The recoil ejection of MoF from the surface of pristine Mo(110) after an uptake of 1.2 F atoms nm⁻² (9.008 eV outward recoil normal to the surface applied to all of MoF including shared ligands, one trajectory, 10 Mo-Mo and 2 F-Mo bonds to the surface, Mo 1.48 Å below the highest atom, A = 0.84 nm², T = 0 K) was studied in r2SCAN molecular dynamics, where its MoF displacement along the outward normal at t = 144.28 fs equals 3.53 Å, its MoF displacement along the outward normal at t = 185.59 fs equals 4.01 Å and its MoF displacement along the outward normal at t = 240.6 fs equals 4.51 Å.